DFT results

Formula, Symmetry, Case, Theory, Result
CuTi5Sb3, #193, "(10-11) surface, top layer half a plane of Ti2Cu, then Sb", r2SCAN meta-GGA, outer atoms move out from slab middle (Cu) -0.19 Å
PtCaSi, #14, "(100) surface, top layer Ca, then Si", r2SCAN meta-GGA, outer atoms move out from slab middle (Ca) 0.00 Å
IrTiP, #62, "(001) surface, top layer Ti, then P", r2SCAN meta-GGA, outer atoms move out from slab middle (Ti) -0.15 Å
Al2ZnPt2NiZr3, #38, "(010) surface, top layer Zr, then Pt", r2SCAN meta-GGA, outer atoms move out from slab middle (Zr) -0.21 Å
BaPd2SnBi, P21/m, "(100) surface, ending in Sn over Pd", r²SCAN+rVV10, outer atoms move out from slab middle (Sn) -0.08 Å
SrGeO3, #2, "(011) surface, top layer Sr (out of SrO2), then O, 2 O (out of GeO3), O, SrGe, GeO (out of GeO3), O, Sr, 2 O (out of SrO2) and Ge2O2", r2SCAN meta-GGA, outer atoms move out from slab middle (Sr) -0.32 Å
Sn2Ni2Nd, #129, "(100) surface, top layer Sn2Ni2Nd, then Sn2Ni2Nd", r2SCAN meta-GGA, outer atoms move out from slab middle (Nd) -0.22 Å
ScIn(BO3)2, R-3, "(01-12) surface, ending in half a plane of B2O2 over 2 O", r2SCAN meta-GGA, outer atoms move out from slab middle (O) -0.24 Å; outer atoms move out from slab middle (B) -0.62 Å
MoTa4C4, #87, "(101) surface, top layer Ta, then C and Ta", r2SCAN meta-GGA, outer atoms move out from slab middle (Ta) -0.19 Å
Cu4CaP2, #136, "(100) surface, top layer half a plane of Ca, then Cu", r2SCAN meta-GGA, outer atoms move out from slab middle (Ca) -0.14 Å
1T-NiTe2, P-3m1, "(0001) surface, ending in Te over Ni", r²SCAN+rVV10, outer atoms move out from slab middle (Te) -0.01 Å
Co2BiBP2O10, #11, "(100) surface, top layer B (out of BO2), then 2 O, 2 O (out of BO2) and O", r²SCAN+U, outer atoms move out from slab middle (B) -0.45 Å
Rh3Se8, #148, "(11-20) surface, top layer half a plane of RhSe2, then Se", r2SCAN meta-GGA, outer atoms move out from slab middle (Se) -0.12 Å; outer atoms move out from slab middle (Rh) -0.40 Å
VZn2BiO6, #2, "(001) surface, top layer O (out of VO2), then VO (out of VO2) and O", r2SCAN meta-GGA, outer atoms move out from slab middle (O) -0.44 Å
Ga6Co5, #71, "(011) surface, top layer Ga, then Co and Ga", r2SCAN meta-GGA, outer atoms move out from slab middle (Ga) -0.08 Å
Ni5La2B4, #12, "(110) surface, top layer B, then Ni", r2SCAN meta-GGA, outer atoms move out from slab middle (B) -0.40 Å
SrTm2S4, Pnma, "(001) surface, ending in S over S and Sr", r2SCAN meta-GGA, outer atoms move out from slab middle (S) -0.04 Å
GdOF, #166, "(01-12) surface, top layer OF, then Gd", r2SCAN meta-GGA, outer atoms move out from slab middle (F) 0.10 Å; outer atoms move out from slab middle (O) -0.10 Å
CuGd2O4, #64, "(100) surface, top layer half a plane of CuO2, then Gd", r2SCAN meta-GGA, outer atoms move out from slab middle (Cu) -0.05 Å; outer atoms move out from slab middle (O) -0.35 Å
BiIn, #129, "(100) surface, top layer half a plane of BiIn, then BiIn", r²SCAN+rVV10, outer atoms move out from slab middle (In) -0.12 Å; outer atoms move out from slab middle (Bi) -0.55 Å
NaMnC3N3, #148, "(11-20) surface, top layer N (out of CN2), then C, N, CN (out of CN2), C, Na2Mn2, C and CN2", r2SCAN meta-GGA, outer atoms move out from slab middle (N) 0.49 Å
RuMnV2, #123, "(102) surface, top layer RuMnV2, then RuMnV2", r2SCAN meta-GGA, outer atoms move out from slab middle (V) 0.02 Å; outer atoms move out from slab middle (Mn) 0.02 Å; outer atoms move out from slab middle (Ru) -0.15 Å
Ti2CuLa5O7S5, #62, "(101) surface, top layer S (out of LaS), then La (out of LaS) and OS", r2SCAN meta-GGA, outer atoms move out from slab middle (S) 0.05 Å
Ba3Mn2PtO9, R-3m, "(10-11) surface, ending in half a plane of BaO over Ba", r²SCAN+U, outer atoms move out from slab middle (O) -0.23 Å; outer atoms move out from slab middle (Ba) -0.24 Å